DFT results

[r²SCAN] BCl4Na (I-42m): r2SCAN Eg w/o SOC = 6.11 eV